Formula & Case & Method & Remark & Absolute height of the 1st of 3 peaks in the oxygen K-edge absorption spectrum [Mb] & Cross section at the 2nd of 3 maxima in the O K-edge NEXAFS [Mb] & O K-edge XANES peak cross-section (peak 3 of 3) [Mb] \\
\hline
non-crystalline InGaZnO4 formed by cooling at 3 kelvin per picosecond & O atom (neighbours Ga at 2.11 Å (which has 5 O), In at 2.16 Å (5 O), In at 2.18 Å (5 O), In at 2.20 Å (6 O); 3.09 Å from the defect) at an O vacancy (charge +2; the missing O was bonded to 1 Ga and 2 Zn; nearest metals Zn at 2.1 Å, Ga at 2.1 Å, Zn at 2.9 Å, In at 2.9 Å and Ga at 3.1 Å), 1 eV broadening applied, energy calibrant: measured ZnO peak & r2SCAN with half a core hole & not checked against measurements; a learned potential made the glass; includes a lasting rearrangement of the glass & 1.07 & 1.12 & 0.41 \\